Simulation summary

Formula; Space group; System; Theory; Remark; Result
DyVO4; I41/amd; -; HSE06; -; net moment 0.8 μB per atom
MgPb₃SnS₅; R3m; (112̄0) slab, 8.1 Å thick film; TASK; doubtful: the cells may differ in a second way, such as a distortion that only some of them made, so their differences needn't come from the stated change; electron affinity 2.1 eV
Ba4Mg3; Cmmm; Pb substituting for Mg, 1 in 12; r2SCAN; -; "lattice constant a 6.792 Å; lattice constant b 12.04 Å; lattice constant c 7.438 Å; mean distance from the doped site to its 12 nearest neighbours 3.741 Å; change in volume per atom -0.666 %"
V₅Co; Cmmm; (010) slab, 18.3 Å thick film; HSE06; -; theoretical band gap 0.0 eV
MgPd₉Zn₂; P4/mmm; substitutional mercury impurity at the zinc site (Hg_Zn), 1 of 8 replaced; PBEsol; -; density of states within about 0.4 eV of the Fermi level 0.861 states/eV per atom
BaOsF6; R-3; (11-20) surface, 3.7 Å film; r2SCAN; -; "mean distance to the nearest neighbour 2.033 Å; distance between the film's outermost nuclei 2.660 Å; shortest distance between two atoms 1.907 Å"
Ta4W3Ir; Pmmm; -; TPSS; -; density of states within about 0.4 eV of the Fermi level 0.526 states/eV per atom
BiLaO₃; R3c; -; r2SCAN; -; energy of formation -2.5 eV per atom